## gas-phase ion-pair formation e⁻ + Te(tBu)Cl → TeCl⁻ + tBu⁺ + e⁻
PBE0-D3(BJ)//ωB97X-D3(BJ) results
remark: not checked against measurements
thermochemical threshold Eth(0 K): 6.47 eV

## gas-phase dissociative electron attachment e⁻ + PtF(acac) → Pt(acac) + F⁻, acac: acetylacetonato
PBE0-D3(BJ)//ωB97X-D3(BJ) results
remark: not checked against measurements
thermochemical threshold Eth(0 K): 1.19 eV

## gas-phase ion-pair formation e⁻ + Si(nPr)(OMe)3 → Si(OMe)3⁻ + nPr⁺ (rearranged) + e⁻
CCSD(T)//ωB97X-D3(BJ) results
remark: not checked against measurements
thermochemical threshold Eth(0 K): 9.88 eV

## gas-phase electron-impact dipolar dissociation of ScCl3(C5H5N) to ScCl2(C5H5N)⁺ + Cl⁻ + e⁻, py: pyridine
PBE0-D3(BJ)//ωB97X-D3(BJ) results
remark: not checked against measurements
thermochemical threshold Eth(0 K): 7.41 eV

## the gas-phase dissociative electron attachment e⁻ + SbCl2(NHtBu) → SbCl(NHtBu)⁻ + Cl
PBE0-D3(BJ)//ωB97X-D3(BJ) results
remark: not checked against measurements
thermochemical threshold Eth(0 K): 2.04 eV

## the gas-phase ion-pair formation e⁻ + As(CF3)2 → As(CF3)⁺ (rearranged) + CF3⁻ + e⁻
CCSD(T)//ωB97X-D3(BJ) results
remark: not checked against measurements
thermochemical threshold Eth(0 K): 9.37 eV

## gas-phase ion-pair formation e⁻ + Se(NEt2)(OH) → Se(OH)⁻ + NEt2⁺ (rearranged) + e⁻
PBE0-D3(BJ)//ωB97X-D3(BJ) results
remark: not checked against measurements
thermochemical threshold Eth(0 K): 5.65 eV

## the gas-phase dissociative electron attachment e⁻ + Rh(NH2)(chd) → Rh(chd)⁻ + NH2, chd: 1,3-cyclohexadiene
CCSD(T)//ωB97X-D3(BJ) results
remark: not checked against measurements; some of this molecule's thresholds have a large triples correction
thermochemical threshold Eth(0 K): 3.18 eV

## gas-phase dissociative ionization e⁻ + Zr(NMe2) → Zr + NMe2⁺ (rearranged) + 2 e⁻
PBE0-D3(BJ)//ωB97X-D3(BJ) results
remark: not checked against measurements; a ground state's spin is unsure; an atom's spin-orbit lowering may be too small
thermochemical threshold Eth(0 K): 9.39 eV

## gas-phase dissociative ionization e⁻ + SiF3(iPr-amd) → SiF2(iPr-amd)⁺ + F + 2 e⁻, iPr-amd: N,N'-diisopropylacetamidinato
ωB97M-V//ωB97X-D3(BJ) results
remark: not checked against measurements
thermochemical threshold Eth(0 K): 11.40 eV

## electron-induced fragmentation of Pt(NH2)(acac) vapor into Pt(NH2) + acac⁺ (rearranged) + 2 e⁻, acac: acetylacetonato
B2GP-PLYP-D3(BJ)//ωB97X-D3(BJ) results
remark: not checked against measurements
thermochemical threshold Eth(0 K): 11.99 eV

## the gas-phase dissociative ionization e⁻ + SnH3(NMe2) → SnH3 + NMe2⁺ (rearranged) + 2 e⁻
B2GP-PLYP-D3(BJ)//ωB97X-D3(BJ) results
remark: not checked against measurements
thermochemical threshold Eth(0 K): 8.32 eV

## the gas-phase dissociative electron attachment e⁻ + CuCl(C2Me2) → Cu(C2Me2)⁻ (as loosely held pieces) + Cl, C2Me2: 2-butyne
CCSD(T)//ωB97X-D3(BJ) results
remark: not checked against measurements
thermochemical threshold Eth(0 K): 4.27 eV

## gas-phase dissociative ionization e⁻ + SnCl2(NMe2)2 → SnCl2(NMe2) + NMe2⁺ (rearranged) + 2 e⁻
PBE0-D3(BJ)//ωB97X-D3(BJ) results
remark: not checked against measurements
thermochemical threshold Eth(0 K): 7.84 eV

## gas-phase dissociative electron attachment e⁻ + ZrCl4(NCMe) → ZrCl3(NCMe)⁻ + Cl, NCMe: acetonitrile
CCSD(T)//ωB97X-D3(BJ) results
remark: not checked against measurements
thermochemical threshold Eth(0 K): 1.68 eV

## gas-phase dissociative electron attachment e⁻ + Zr(OMe)4 → Zr(OMe)3⁻ + OCH3
CCSD(T)//ωB97X-D3(BJ) results
remark: not checked against measurements
thermochemical threshold Eth(0 K): 4.53 eV

## gas-phase dissociative ionization e⁻ + PhNMe2 → C8H10N⁺ (SMILES [CH2]N(C)c1ccccc1) + H + 2 e⁻, parent molecule: N,N-dimethylaniline
CCSD(T)//ωB97X-D3(BJ) results
thermochemical threshold Eth(0 K): 9.37 eV

## gas-phase dissociative ionization e⁻ + PdMe2(PMe3) → PdMe2⁺ + PMe3 + 2 e⁻
r2SCAN-D4//ωB97X-D3(BJ) results
remark: not checked against measurements
thermochemical threshold Eth(0 K): 9.53 eV

## the gas-phase ion-pair formation e⁻ + BMe(NMe2)2 → B(NMe2)2⁺ + CH3⁻ + e⁻
CCSD(T)//ωB97X-D3(BJ) results
remark: not checked against measurements
thermochemical threshold Eth(0 K): 9.14 eV

## the gas-phase dissociative electron attachment e⁻ + TeCl(OSiMe3) → Te(OSiMe3)⁻ + Cl
B2GP-PLYP-D3(BJ)//ωB97X-D3(BJ) results
remark: not checked against measurements
thermochemical threshold Eth(0 K): 0.69 eV

## gas-phase dissociative ionization e⁻ + ScCp2(SiH3) → ScCp2⁺ + SiH3 + 2 e⁻
B2GP-PLYP-D3(BJ)//ωB97X-D3(BJ) results
remark: not checked against measurements
thermochemical threshold Eth(0 K): 7.65 eV

## the gas-phase dissociative ionization e⁻ + Hf(GeH3)(NMe2)3 → Hf(NMe2)3⁺ + GeH3 + 2 e⁻
ωB97M-V//ωB97X-D3(BJ) results
remark: not checked against measurements
thermochemical threshold Eth(0 K): 8.42 eV

## the gas-phase ion-pair formation e⁻ + Mo(NtBu)F → MoF⁻ + NtBu⁺ (rearranged) + e⁻
CCSD(T)//ωB97X-D3(BJ) results
remark: not checked against measurements; some of this molecule's thresholds have a large triples correction; a ground state's spin is unsure
thermochemical threshold Eth(0 K): 10.36 eV

## the gas-phase ion-pair formation e⁻ + Fe(cod) → Fe⁻ + cod⁺ + e⁻, cod: 1,5-cyclooctadiene
B2GP-PLYP-D3(BJ)//ωB97X-D3(BJ) results
remark: not checked against measurements
thermochemical threshold Eth(0 K): 8.89 eV